First-principles data

[DFT-r2SCAN] rhombohedral BaSbH in R3m: mean electron mass = 0.39 electron masses
[rVV10] trigonal W₂Se₃Te in P3m1, +1.5% equibiaxial strain in (0001) (remark: without LO-TO splitting): top optical phonon = 278 cm⁻¹
[MACE-MPA-0 (machine-learned potential)] tetragonal bismuth oxytelluride in I4/mmm, +1.6% equibiaxial strain in (110): energy relative to the unstrained cell = 4.987 meV/atom, mean in-plane stress, positive in tension = 2.342 GPa
[vdW-DF3-opt2] tetragonal BaSrNi₂Si₂ in P4mm: volume = 24.3 Å³ per atom
[DFT-r2SCAN] orthorhombic MgHgS₂ in Pmc2₁: mean electronic relative permittivity = 5.483, long-wavelength refractive index (mean over directions) = 2.342
[HSE03] ScAgGa in Imm2: calculated band gap = 0.00 eV
[DFT-r2SCAN] Cd3Zn2S4Se in R3m, -0.5% uniaxial strain along [11-20]: energy relative to the unstrained cell = 0.107 meV/atom, uniaxial stress, positive in tension = -0.292 GPa
[DFT-HSE06] orthorhombic Cs₂V₂Br₅Cl in Amm2 (remark: not the ground state): largest spin moment on one atom = 2.645 μB
[DFT-r2SCAN] monoclinic CSi₃ in Cm: mean distance from C to its 4 nearest neighbours = 1.961 Å
[DFT-r2SCAN] orthorhombic LaRuGeSi₂ in Fmm2: volume = 18.7 Å³ per atom
[DFT-r2SCAN] tetragonal BeLi₂Br₄ in I4̄2m: calculated smallest direct gap = 5.858 eV
[DFT-r2SCAN] Y4AlGaN6 in C2/m: mean electronic relative permittivity = 8.054, long-wavelength refractive index (mean over directions) = 2.838
[DFT-r2SCAN] Ba2SeF2 in I4/mmm: lowest optical phonon at the zone centre (negative if imaginary) = 75.31 cm⁻¹, mean lattice thermal conductivity at 300 K = 3.866 W/(m K), lattice thermal conductivity across the c axis at 300 K = 4.638 W/(m K), lattice thermal conductivity along the c axis at 300 K = 2.322 W/(m K), mean lattice thermal conductivity at 300 K with a single isotope of each element = 3.905 W/(m K)
[SG4] tetragonal V₃NbRu₂ in P4/mmm: density of states within about 0.2 eV of the Fermi level = 1.116 states/eV per atom
[DFT-r2SCAN] orthorhombic Rb₂V₂BrCl₅ in Amm2 (remark: not the ground state; doubtful: the run may have ended in a false, metastable or unconverged electronic or spin state): density = 3.392 g/cm³, mean distance to the nearest neighbour = 2.687 Å, lattice constant a = 5.760 Å, lattice constant b = 7.164 Å, lattice constant c = 12.57 Å, mean distance from Br to its 2 nearest neighbours = 2.607 Å
[DFT-r2SCAN] double perovskite Cs2NaScBr6 in Fm-3m: calculated band gap = 3.55 eV
[EAM (force field)] tetragonal CoPt₅Ni₂ in I4/mmm: shear modulus (Hill average) = 68.27 GPa, Young's modulus (Hill average) = 187.3 GPa, highest zone-centre vibration of the computed cell = 227.4 cm⁻¹, energy of mixing from Co3Ni and Pt3Ni in the Pm-3m structure = -51.14 meV/atom, Poisson's ratio (Hill average) = 0.372, longitudinal speed of sound in a polycrystal = 4.319 km/s
[DFT-r2SCAN] tetragonal Sc₂CrAuC in P4/mmm, 4 GPa: density of states within about 0.2 eV of the Fermi level = 0.388 states/eV per atom, spin polarisation near the Fermi level = 26.51 %, largest spin moment on one atom = 2.315 μB
[SOGGA] Li6PO5I in F-43m: calculated smallest direct gap = 5.269 eV
[SOGGA11] SrSiSn3 in Fmm2, on the lattice of SrAlSn3 (remark: doubtful): density of states within about 0.2 eV of the Fermi level = 0.402 states/eV per atom
[DFT-PBEsol] rhombohedral InAl₄N₂P₃ in R3m, +2% equibiaxial strain in (101̄0): energy relative to the unstrained cell = 7.817 meV/atom, mean in-plane stress, positive in tension = 3.679 GPa
[DFT-r2SCAN] monoclinic In₄Al₄P₃As₅ in Cm: lowest optical phonon at the zone centre (negative if imaginary) = 46.28 cm⁻¹
[LAK] trigonal Sc₂InN₃ in P3̄m1, -3.6% equibiaxial strain in (0001): volume = 11.5 Å³ per atom
[MACE-MPA-0 (machine-learned potential)] BeCuAgGeSe4 in I-4 (remark: without LO-TO splitting): top optical phonon = 450 cm⁻¹